We ran r2SCAN meta-GGA on YAgSi (space group P2$_{1}$/m) and found that its formation energy from the elements is -0.64 eV/atom.
We ran r2SCAN meta-GGA on Sr$_{2}$Cu$_{5}$Zn$_{4}$ (space group Fmmm) and found that its formation energy from the elements is -0.13 eV/atom.
We ran r²SCAN+rVV10 on SrSb$_{2}$S$_{4}$ (space group Cmcm) and found that its formation energy from the elements is -0.89 eV/atom.
When C$_{2}$H$_{10}$F$_{7}$N$_{2}$Ta (space group C2/c) is calculated with r²SCAN+rVV10, the formation energy from the elements is -1.51 eV/atom.